DFT results

* MoOCl/t-MoSi2(112) (Si-terminated): RPBE//rev-vdW-DF2 (remark: the same calculation in rev-vdW-DF2 missed its lab check on binding energies) adsorption Gibbs free energy ΔG_ads(T, p) at T = 200 °C and p = 10 Pa, harmonic approximation -3.09 eV, adsorption Gibbs free energy ΔG_ads(T, p) at T = 300 °C and p = 10 Pa, harmonic approximation -2.79 eV, adsorption Gibbs free energy ΔG_ads(T, p) at T = 400 °C and p = 10 Pa, harmonic approximation -2.50 eV
* CH3CH2NHCH3* on Ir(111): rev-vdW-DF2 (remark: this method missed its lab check on binding energies) adsorption Gibbs free energy ΔG_ads(T, p) at T = 200 °C and p = 10 Pa, harmonic approximation -0.20 eV, adsorption Gibbs free energy ΔG_ads(T, p) at T = 300 °C and p = 10 Pa, harmonic approximation 0.07 eV, adsorption Gibbs free energy ΔG_ads(T, p) at T = 400 °C and p = 10 Pa, harmonic approximation 0.34 eV
* Ru(C2H5)Cp(CO)2 adsorbed on Ru(10-15): optB88-vdW//rev-vdW-DF2 (remark: the same calculation in rev-vdW-DF2 missed its lab check on binding energies) adsorption Gibbs free energy ΔG_ads(T, p) at T = 200 °C and p = 10 Pa, harmonic approximation -1.90 eV, adsorption Gibbs free energy ΔG_ads(T, p) at T = 300 °C and p = 10 Pa, harmonic approximation -1.58 eV, adsorption Gibbs free energy ΔG_ads(T, p) at T = 400 °C and p = 10 Pa, harmonic approximation -1.26 eV
* cyclo[C(CH2CH3)(SiCl3)CHCHCHCH] adsorbed on Si-terminated NiSi2(111): r²SCAN+rVV10//rev-vdW-DF2 (remark: the same calculation in rev-vdW-DF2 missed its lab check on binding energies) adsorption Gibbs free energy ΔG_ads(T, p) at T = 200 °C and p = 10 Pa, harmonic approximation 0.43 eV, adsorption Gibbs free energy ΔG_ads(T, p) at T = 300 °C and p = 10 Pa, harmonic approximation 0.74 eV, adsorption Gibbs free energy ΔG_ads(T, p) at T = 400 °C and p = 10 Pa, harmonic approximation 1.05 eV
* AlClI2 adsorbed on RhAl(110) exposing both Al and Rh atoms: RPBE//rev-vdW-DF2 (remark: the same calculation in rev-vdW-DF2 missed its lab check on binding energies; a pose with a barely broken bond is lower; some starts fell apart, so it may be short-lived) adsorption Gibbs free energy ΔG_ads(T, p) at T = 200 °C and p = 10 Pa, harmonic approximation 0.02 eV, adsorption Gibbs free energy ΔG_ads(T, p) at T = 300 °C and p = 10 Pa, harmonic approximation 0.29 eV, adsorption Gibbs free energy ΔG_ads(T, p) at T = 400 °C and p = 10 Pa, harmonic approximation 0.55 eV
* SiH3CH3* on Mo(110): RPBE//rev-vdW-DF2 (remark: the same calculation in rev-vdW-DF2 missed its lab check on binding energies; some starts fell apart, so it may be short-lived) adsorption Gibbs free energy ΔG_ads(T, p) at T = 200 °C and p = 10 Pa, harmonic approximation -0.02 eV, adsorption Gibbs free energy ΔG_ads(T, p) at T = 300 °C and p = 10 Pa, harmonic approximation 0.24 eV, adsorption Gibbs free energy ΔG_ads(T, p) at T = 400 °C and p = 10 Pa, harmonic approximation 0.49 eV
* I adatom on Al/Ir-terminated IrAl(110): r²SCAN+rVV10//rev-vdW-DF2 (remark: the same calculation in rev-vdW-DF2 missed its lab check on binding energies) adsorption Gibbs free energy ΔG_ads(T, p) at T = 200 °C and p = 10 Pa, harmonic approximation -2.09 eV, adsorption Gibbs free energy ΔG_ads(T, p) at T = 300 °C and p = 10 Pa, harmonic approximation -1.89 eV, adsorption Gibbs free energy ΔG_ads(T, p) at T = 400 °C and p = 10 Pa, harmonic approximation -1.68 eV
* NH3 adsorbed on Cu(111): RPBE//rev-vdW-DF2 (remark: the same calculation in rev-vdW-DF2 missed its lab check on binding energies) adsorption Gibbs free energy ΔG_ads(T, p) at T = 200 °C and p = 10 Pa, harmonic approximation 0.87 eV, adsorption Gibbs free energy ΔG_ads(T, p) at T = 300 °C and p = 10 Pa, harmonic approximation 1.08 eV, adsorption Gibbs free energy ΔG_ads(T, p) at T = 400 °C and p = 10 Pa, harmonic approximation 1.28 eV
* Al(CH3CH(CH2)CH3)2(EtCp) adsorbed on Al/Co-terminated CoAl(110): rev-vdW-DF2 (remark: this method missed its lab check on binding energies; the program warned about an electronic state) adsorption Gibbs free energy ΔG_ads(T, p) at T = 200 °C and p = 10 Pa, harmonic approximation -1.53 eV, adsorption Gibbs free energy ΔG_ads(T, p) at T = 300 °C and p = 10 Pa, harmonic approximation -1.19 eV, adsorption Gibbs free energy ΔG_ads(T, p) at T = 400 °C and p = 10 Pa, harmonic approximation -0.85 eV
* SiH2Cl2 adsorbed on Si-terminated HfSi(210) (axes b < c < a): optB88-vdW//rev-vdW-DF2 (remark: the same calculation in rev-vdW-DF2 missed its lab check on binding energies) adsorption Gibbs free energy ΔG_ads(T, p) at T = 200 °C and p = 10 Pa, harmonic approximation -0.44 eV, adsorption Gibbs free energy ΔG_ads(T, p) at T = 300 °C and p = 10 Pa, harmonic approximation -0.18 eV, adsorption Gibbs free energy ΔG_ads(T, p) at T = 400 °C and p = 10 Pa, harmonic approximation 0.07 eV
* N2 adsorbed on Si-terminated C54-TiSi2(111): optB88-vdW//rev-vdW-DF2 (remark: the same calculation in rev-vdW-DF2 missed its lab check on binding energies) adsorption Gibbs free energy ΔG_ads(T, p) at T = 200 °C and p = 10 Pa, harmonic approximation 0.76 eV, adsorption Gibbs free energy ΔG_ads(T, p) at T = 300 °C and p = 10 Pa, harmonic approximation 0.98 eV, adsorption Gibbs free energy ΔG_ads(T, p) at T = 400 °C and p = 10 Pa, harmonic approximation 1.20 eV
* Br adatom on Hf/N-terminated HfN(100): rev-vdW-DF2 (remark: this method missed its lab check on binding energies; the program warned about an electronic state) adsorption Gibbs free energy ΔG_ads(T, p) at T = 200 °C and p = 10 Pa, harmonic approximation -3.29 eV, adsorption Gibbs free energy ΔG_ads(T, p) at T = 300 °C and p = 10 Pa, harmonic approximation -3.09 eV, adsorption Gibbs free energy ΔG_ads(T, p) at T = 400 °C and p = 10 Pa, harmonic approximation -2.89 eV